{"formula": "clean NiAl(110)", "case": "reaction Hf(NMe2)4 → Hf(NMe2)3* + NMe2* (Hf(NMe2)4 = tetrakis(dimethylamido)hafnium) at a full inhibitor layer of butanethiol (bound by BuSH → C4H9S* + ½ H2; 6.5 per nm²), 0.92 nm² cell", "xc": "optB88-vdW//r2SCAN+rVV10", "remark": "not checked against measurements; a surface atom is drawn up, over an unknown barrier; an inhibitor lifts off the surface, over an unknown barrier; an unconfirmed saddle; crowded by its periodic images; includes a rearrangement of the surface", "transition-state energy relative to the adsorbed state [eV]": 1.65}
{"formula": "Si0.5Ge0.5(100), with OH on each dimer's Si and H on its Ge, on alternate sides of the row", "case": "reaction Ge-H* + RuO4 → Ge-(RuO4·H)*, 1.22 nm² cell, gas at 10 Pa", "xc": "transition-state theory on optB88-vdW//r2SCAN+rVV10", "remark": "r2SCAN+rVV10 missed its lab check on sticking probabilities; a lower, reacted state exists; its electronic state is in doubt; one random arrangement of the alloy", "log10 of the back-reaction rate constant in s⁻¹ at 250 °C": -6.3, "log10 γ (γ = reaction probability per collision) at 250 °C": 0.0}
{"formula": "clean TiN(100)", "case": "inhibitor layer of acetone (bound by acetone → C3H5O* + ½ H2), 1.78 nm² cell", "xc": "optB88-vdW//r2SCAN+rVV10", "remark": "r2SCAN+rVV10 missed its lab check on layers' densities and losses", "coverage-dependent reaction energy per added molecule (0 to 0.6 molecules per nm²) [eV]": -1.26}
{"formula": "clean W(110) surface", "case": "reaction HfCpCl3 → C5H4Cl3Hf* + H* (by C-H scission; HfCpCl3 = trichloro(cyclopentadienyl)hafnium) at a full inhibitor layer of butanethiol (bound by BuSH → C4H9S* + ½ H2; 6.1 per nm²), 1.48 nm² cell, gas at 10 Pa", "xc": "transition-state theory on r2SCAN+rVV10", "remark": "not checked against measurements; from a constrained structure, not a true saddle; the final products' energy is unknown; the inhibitors move aside, over an unknown barrier; with estimated vibrations", "log10 of the site-normalized net reaction rate in s⁻¹ at 150 °C, with competing channels neglected": -57.2, "log10 of the site-normalized net reaction rate in s⁻¹ at 250 °C, with competing channels neglected": -46.6, "log10 of the site-normalized net reaction rate in s⁻¹ at 350 °C, with competing channels neglected": -39.4}
{"formula": "hydroxylated monoclinic HfO2(-111), with 2.3 terminal OH and 2.3 bridging OH per nm²", "case": "reaction O-[C3H9Si]* + MoCl5 → O-MoCl4* + [C3H9Si]Cl at a full inhibitor layer of (dimethylamino)trimethylsilane (bound by SiMe3(NMe2) + H* → SiC3H9* + C2H7N; 3.1 per nm²), less one molecule per cell,, 1.31 nm² cell, gas at 10 Pa", "xc": "transition-state theory on optB88-vdW//r2SCAN+rVV10", "remark": "not checked against measurements; other bonds change too; the reference layer relaxed to a lower form; with estimated vibrations", "log10 of the site-normalized net reaction rate in s⁻¹ at 250 °C, with competing channels neglected": 1.3, "log10 of the site-normalized net reaction rate in s⁻¹ at 400 °C, with competing channels neglected": 0.5, "log10 of the site-normalized net reaction rate in s⁻¹ at 550 °C, with competing channels neglected": 0.1}
{"formula": "clean Cu(111) surface", "case": "reaction Ru(chd)(CO)3 → Ru(CO)3* + chd* (Ru(chd)(CO)3 = tricarbonyl(1,3-cyclohexadiene)ruthenium) at a full inhibitor layer of butanethiol (bound by BuSH → C4H9S* + ½ H2; 6.1 per nm²), 1.48 nm² cell", "xc": "optB88-vdW//r2SCAN+rVV10", "remark": "not checked against measurements; a surface atom is drawn up, over an unknown barrier; its electronic state is in doubt; the top may be a constrained point on the way into the layer", "transition-state energy relative to the separated reactants [eV]": 2.90, "transition-state energy difference between the inhibited and uninhibited surfaces (inhibited − uninhibited, each at its best site) [eV]": 3.52}
{"formula": "amorphous Al2O3 with 7.2 OH per nm², carrying the product of O-H* + MoO2Br2 → O-MoO2Br* + HBr", "case": "reaction MoO2Br* + H2 → MoHOBr(OH)*, 1.11 nm² cell, gas at 10 Pa", "xc": "transition-state theory on HSE06-D3(BJ)//r2SCAN+rVV10", "remark": "not checked against measurements; one patch of a glass that a learned potential made; the slab has a lower form; with estimated vibrations", "common logarithm of the forward reaction rate coefficient (per second, from the adsorbed state) at 250 °C": -4.9}
{"formula": "O-precovered Ru(0001) (θ = 0.25 ML, hcp hollows, 2×2 structure)", "case": "tetrakis(tert-butoxo)hafnium adsorbed, 1.76 nm² cell", "xc": "RPBE//r2SCAN+rVV10", "remark": "not checked against measurements; includes a rearrangement of the surface", "energy change on adsorption of the intact molecule (negative if bound) [eV]": 3.01}
{"formula": "methylated amorphous SiO₂ with 2.8 Si-CH₃/nm² and 1.4 OH/nm² (model of SiOCH)", "case": "reaction [C7H18NO2Si]* + Ru(tmm)(CO)3 → [C7H18NO2Si]Ru(tmm)(CO)2* + CO (Ru(tmm)(CO)3 = tricarbonyl(trimethylenemethane)ruthenium) at a full inhibitor layer of (3-aminopropyl)triethoxysilane (bound by APTES + H* → SiC7H18NO2* + C2H6O; 0.7 per nm²), 1.45 nm² cell, gas at 10 Pa", "xc": "transition-state theory on optB88-vdW//r2SCAN+rVV10", "remark": "not checked against measurements; one patch of a glass that a learned potential made; the slab may have a lower form; with estimated vibrations", "E_A (Arrhenius) for volatile product desorption at 250 °C [eV]": 0.22, "lg(k_des/s⁻¹) for gaseous product desorption, T = 250 °C": 11.8}